Relaxed structures from a DFT study of cyclo[CCCHCHCH] adsorbed on Al-terminated Ni2Al3(10-11)

They can include metastable forms and reference structures, such as a clean host or a free molecule. Learned potentials proposed many of the starting structures, and made any amorphous part.

A slab (Al60C5H3Ni30), relaxed in rev-vdW-DF2 with the first 50 atoms held:
98
Lattice="11.7163 0 0 -5.5533 10.3166 0 0 0 27.5" pbc="T T F"
Al 5.361 1.13 6
Al 1.908 3.193 6
Al -1.546 5.256 6
Al 6.716 7.32 6
Al 3.262 9.383 6
Al 2.685 0.572 6.108
Al 8.154 1.882 6.054
Al -0.769 2.635 6.108
Al 4.7 3.946 6.054
Al 7.493 4.698 6.108
Al 1.246 6.009 6.054
Al 4.039 6.762 6.108
Al -2.208 8.072 6.054
Al 0.585 8.825 6.108
Al 6.055 10.136 6.054
Ni 9.837 0.777 7.418
Ni 6.383 2.841 7.418
Ni 2.929 4.904 7.418
Ni -0.524 6.967 7.418
Ni -3.978 9.031 7.418
Ni 7.162 0.221 7.528
Ni 3.708 2.284 7.528
Ni 0.254 4.348 7.528
Ni -3.2 6.411 7.528
Ni 5.063 8.474 7.528
Al 2.598 0.427 8.839
Al -0.856 2.49 8.839
Al 7.407 4.553 8.839
Al 3.953 6.617 8.839
Al 0.499 8.68 8.839
Al 5.391 1.179 8.892
Al 8.184 1.932 8.946
Al 1.937 3.243 8.892
Al 4.73 3.995 8.946
Al -1.517 5.306 8.892
Al 1.276 6.059 8.946
Al 6.746 7.369 8.892
Al -2.178 8.122 8.946
Al 3.292 9.433 8.892
Al 6.085 10.185 8.946
Ni 7.074 0.074 10.257
Ni 3.62 2.138 10.257
Ni 0.166 4.201 10.257
Ni -3.287 6.264 10.257
Ni 4.975 8.328 10.257
Ni 0.945 1.582 10.366
Ni 9.207 3.645 10.366
Ni 5.753 5.708 10.366
Ni 2.299 7.771 10.366
Ni -1.155 9.835 10.366
Al 8.092 1.802 11.649
Al 1.198 5.92 11.629
Al -2.265 7.978 11.62
Al 6.016 10.057 11.647
Al -0.837 2.512 11.725
Al 4.635 3.857 11.666
Al 7.414 4.557 11.719
Al 3.967 6.648 11.688
Al 0.511 8.694 11.687
Al 2.629 0.474 11.755
Al 5.41 1.219 11.776
Al 1.963 3.279 11.806
Al -1.495 5.339 11.756
Al 6.765 7.404 11.764
Al 3.32 9.483 11.756
Ni 2.19 7.629 13.142
Ni -1.265 9.612 13.14
Ni 9.104 3.451 13.204
Ni 2.983 5.034 13.204
Ni 5.652 5.549 13.175
Ni -0.465 7.02 13.234
Ni 9.873 0.864 13.264
Ni 0.882 1.398 13.26
Ni 6.377 2.916 13.322
Ni -3.949 9.069 13.256
Al 7.98 1.646 14.444
Al 1.152 5.823 14.427
Al 4.053 6.851 14.441
Al -2.363 7.749 14.389
Al 0.588 8.854 14.45
Al 5.872 9.857 14.419
Al 5.328 1.073 14.488
Al -0.744 2.634 14.513
Al 4.583 3.859 14.515
Al 7.544 4.756 14.473
Al -1.496 5.198 14.453
Al 6.695 7.284 14.483
Al 3.202 9.391 14.457
Al 2.658 0.393 14.567
Al 1.852 3.274 14.553
C 3.7 1.415 15.906
C 3.309 2.824 15.858
C 4.088 3.5 16.863
C 4.671 1.288 16.958
H 3.997 4.554 17.137
H 5.137 0.358 17.287
C 4.903 2.555 17.524
H 5.594 2.771 18.338

A slab (Al60C5H3Ni30), relaxed in rev-vdW-DF2 with the first 50 atoms held:
98
Lattice="11.7163 0 0 -5.5533 10.3166 0 0 0 27.5" pbc="T T F"
Al 5.361 1.13 6
Al 1.908 3.193 6
Al -1.546 5.256 6
Al 6.716 7.32 6
Al 3.262 9.383 6
Al 2.685 0.572 6.108
Al 8.154 1.882 6.054
Al -0.769 2.635 6.108
Al 4.7 3.946 6.054
Al 7.493 4.698 6.108
Al 1.246 6.009 6.054
Al 4.039 6.762 6.108
Al -2.208 8.072 6.054
Al 0.585 8.825 6.108
Al 6.055 10.136 6.054
Ni 9.837 0.777 7.418
Ni 6.383 2.841 7.418
Ni 2.929 4.904 7.418
Ni -0.524 6.967 7.418
Ni -3.978 9.031 7.418
Ni 7.162 0.221 7.528
Ni 3.708 2.284 7.528
Ni 0.254 4.348 7.528
Ni -3.2 6.411 7.528
Ni 5.063 8.474 7.528
Al 2.598 0.427 8.839
Al -0.856 2.49 8.839
Al 7.407 4.553 8.839
Al 3.953 6.617 8.839
Al 0.499 8.68 8.839
Al 5.391 1.179 8.892
Al 8.184 1.932 8.946
Al 1.937 3.243 8.892
Al 4.73 3.995 8.946
Al -1.517 5.306 8.892
Al 1.276 6.059 8.946
Al 6.746 7.369 8.892
Al -2.178 8.122 8.946
Al 3.292 9.433 8.892
Al 6.085 10.185 8.946
Ni 7.074 0.074 10.257
Ni 3.62 2.138 10.257
Ni 0.166 4.201 10.257
Ni -3.287 6.264 10.257
Ni 4.975 8.328 10.257
Ni 0.945 1.582 10.366
Ni 9.207 3.645 10.366
Ni 5.753 5.708 10.366
Ni 2.299 7.771 10.366
Ni -1.155 9.835 10.366
Al 8.099 1.787 11.62
Al 4.644 3.861 11.629
Al -2.248 7.979 11.649
Al 6.005 10.064 11.647
Al 2.609 0.454 11.725
Al 7.413 4.571 11.687
Al 1.199 5.909 11.666
Al 3.974 6.644 11.688
Al 0.499 8.688 11.718
Al 5.41 1.214 11.756
Al -0.828 2.539 11.755
Al 1.957 3.283 11.806
Al -1.491 5.341 11.776
Al 6.777 7.418 11.756
Al 3.312 9.466 11.764
Ni 9.064 3.442 13.141
Ni 5.68 5.545 13.142
Ni 6.402 2.918 13.234
Ni 3.019 5.013 13.204
Ni 2.207 7.606 13.175
Ni -1.276 9.652 13.204
Ni 9.857 0.821 13.255
Ni 0.814 1.439 13.26
Ni -0.455 6.997 13.323
Ni -3.919 9.102 13.264
Al 7.944 1.593 14.389
Al 4.582 3.774 14.427
Al 7.519 4.715 14.45
Al 4.111 6.816 14.441
Al -2.332 7.806 14.444
Al 5.896 9.842 14.419
Al 2.672 0.592 14.513
Al 5.287 1.147 14.453
Al -1.579 5.199 14.488
Al 1.226 5.865 14.515
Al 6.751 7.271 14.457
Al 0.612 8.896 14.474
Al 3.24 9.347 14.483
Al -0.914 2.525 14.567
Al 2.006 3.182 14.552
C -0.506 3.927 15.906
C 0.92 4.25 15.858
C 1.145 5.259 16.86
C -1.079 4.725 16.955
H 2.117 5.681 17.134
H -2.119 4.695 17.284
C -0.074 5.531 17.519
H -0.212 6.245 18.33

A slab (Al60C5H3Ni30), relaxed in rev-vdW-DF2 with the first 50 atoms held:
98
Lattice="11.7163 0 0 -5.5533 10.3166 0 0 0 27.5" pbc="T T F"
Al 5.361 1.13 6
Al 1.908 3.193 6
Al -1.546 5.256 6
Al 6.716 7.32 6
Al 3.262 9.383 6
Al 2.685 0.572 6.108
Al 8.154 1.882 6.054
Al -0.769 2.635 6.108
Al 4.7 3.946 6.054
Al 7.493 4.698 6.108
Al 1.246 6.009 6.054
Al 4.039 6.762 6.108
Al -2.208 8.072 6.054
Al 0.585 8.825 6.108
Al 6.055 10.136 6.054
Ni 9.837 0.777 7.418
Ni 6.383 2.841 7.418
Ni 2.929 4.904 7.418
Ni -0.524 6.967 7.418
Ni -3.978 9.031 7.418
Ni 7.162 0.221 7.528
Ni 3.708 2.284 7.528
Ni 0.254 4.348 7.528
Ni -3.2 6.411 7.528
Ni 5.063 8.474 7.528
Al 2.598 0.427 8.839
Al -0.856 2.49 8.839
Al 7.407 4.553 8.839
Al 3.953 6.617 8.839
Al 0.499 8.68 8.839
Al 5.391 1.179 8.892
Al 8.184 1.932 8.946
Al 1.937 3.243 8.892
Al 4.73 3.995 8.946
Al -1.517 5.306 8.892
Al 1.276 6.059 8.946
Al 6.746 7.369 8.892
Al -2.178 8.122 8.946
Al 3.292 9.433 8.892
Al 6.085 10.185 8.946
Ni 7.074 0.074 10.257
Ni 3.62 2.138 10.257
Ni 0.166 4.201 10.257
Ni -3.287 6.264 10.257
Ni 4.975 8.328 10.257
Ni 0.945 1.582 10.366
Ni 9.207 3.645 10.366
Ni 5.753 5.708 10.366
Ni 2.299 7.771 10.366
Ni -1.155 9.835 10.366
Al 6.002 10.069 11.629
Al 2.597 0.45 11.7
Al 8.083 1.762 11.677
Al -0.807 2.52 11.733
Al 4.675 3.869 11.655
Al 7.413 4.607 11.742
Al 1.189 5.925 11.663
Al 3.965 6.614 11.709
Al -2.262 8 11.651
Al 0.52 8.718 11.742
Al 3.333 9.451 11.742
Al 5.401 1.231 11.775
Al 1.986 3.281 11.776
Al -1.501 5.356 11.773
Al 6.755 7.432 11.77
Ni 9.126 3.481 12.971
Ni 9.859 0.839 13.176
Ni 2.188 7.594 13.209
Ni -3.932 9.164 13.242
Ni -1.254 9.669 13.206
Ni 0.803 1.388 13.283
Ni 6.483 2.905 13.301
Ni 2.988 4.995 13.29
Ni 5.652 5.5 13.297
Ni -0.5 7.04 13.282
Al 2.807 0.747 14.421
Al 4.491 3.545 14.389
Al 4.122 6.942 14.432
Al -2.381 7.838 14.423
Al 3.094 9.499 14.417
Al 5.796 9.778 14.36
Al 5.565 1.037 14.462
Al 1.76 3.235 14.47
Al -1.557 5.189 14.499
Al 1.09 5.78 14.461
Al 6.788 7.281 14.466
Al 0.55 8.773 14.547
Al -0.908 2.575 14.593
Al 7.571 4.666 14.562
Al 8.233 1.881 14.669
C 8.984 4.365 16.041
C 9.366 2.898 16.099
C 8.949 4.813 17.387
C 9.526 2.607 17.482
H -3.015 5.83 17.699
H 9.804 1.631 17.884
C 9.279 3.755 18.251
H 9.333 3.817 19.338

A slab (Al60C5H3Ni30), relaxed in rev-vdW-DF2 with the first 50 atoms held:
98
Lattice="11.7163 0 0 -5.5533 10.3166 0 0 0 27.5" pbc="T T F"
Al 5.361 1.13 6
Al 1.908 3.193 6
Al -1.546 5.256 6
Al 6.716 7.32 6
Al 3.262 9.383 6
Al 2.685 0.572 6.108
Al 8.154 1.882 6.054
Al -0.769 2.635 6.108
Al 4.7 3.946 6.054
Al 7.493 4.698 6.108
Al 1.246 6.009 6.054
Al 4.039 6.762 6.108
Al -2.208 8.072 6.054
Al 0.585 8.825 6.108
Al 6.055 10.136 6.054
Ni 9.837 0.777 7.418
Ni 6.383 2.841 7.418
Ni 2.929 4.904 7.418
Ni -0.524 6.967 7.418
Ni -3.978 9.031 7.418
Ni 7.162 0.221 7.528
Ni 3.708 2.284 7.528
Ni 0.254 4.348 7.528
Ni -3.2 6.411 7.528
Ni 5.063 8.474 7.528
Al 2.598 0.427 8.839
Al -0.856 2.49 8.839
Al 7.407 4.553 8.839
Al 3.953 6.617 8.839
Al 0.499 8.68 8.839
Al 5.391 1.179 8.892
Al 8.184 1.932 8.946
Al 1.937 3.243 8.892
Al 4.73 3.995 8.946
Al -1.517 5.306 8.892
Al 1.276 6.059 8.946
Al 6.746 7.369 8.892
Al -2.178 8.122 8.946
Al 3.292 9.433 8.892
Al 6.085 10.185 8.946
Ni 7.074 0.074 10.257
Ni 3.62 2.138 10.257
Ni 0.166 4.201 10.257
Ni -3.287 6.264 10.257
Ni 4.975 8.328 10.257
Ni 0.945 1.582 10.366
Ni 9.207 3.645 10.366
Ni 5.753 5.708 10.366
Ni 2.299 7.771 10.366
Ni -1.155 9.835 10.366
Al 8.098 1.797 11.629
Al 1.205 5.916 11.65
Al -2.257 8.001 11.648
Al 5.999 10.04 11.62
Al -0.85 2.508 11.688
Al 4.653 3.846 11.666
Al 7.428 4.581 11.688
Al 3.953 6.624 11.719
Al 0.509 8.707 11.725
Al 2.626 0.476 11.755
Al 5.411 1.219 11.807
Al 1.963 3.278 11.777
Al -1.486 5.355 11.756
Al 6.767 7.402 11.764
Al 3.31 9.468 11.756
Ni 0.801 1.379 13.14
Ni 9.133 3.48 13.142
Ni 9.856 0.854 13.234
Ni 6.473 2.949 13.203
Ni 5.661 5.543 13.176
Ni 2.178 7.588 13.203
Ni 2.998 4.934 13.323
Ni -0.464 7.039 13.265
Ni -3.959 9.074 13.256
Ni -1.285 9.692 13.261
Al 8.035 1.71 14.426
Al 7.565 4.753 14.441
Al 1.122 5.744 14.446
Al -2.367 7.777 14.419
Al 5.846 9.847 14.391
Al -0.745 2.65 14.45
Al 1.873 3.136 14.488
Al 4.679 3.8 14.513
Al -1.51 5.207 14.457
Al 4.065 6.831 14.475
Al 6.694 7.284 14.483
Al 0.574 8.847 14.513
Al 3.189 9.398 14.453
Al 2.541 0.463 14.566
Al 5.458 1.12 14.553
C 2.947 1.865 15.906
C 4.373 2.192 15.858
C 4.598 3.188 16.872
C 2.375 2.65 16.964
H 5.568 3.611 17.147
H 1.334 2.617 17.291
C 3.379 3.452 17.535
H 3.241 4.158 18.353
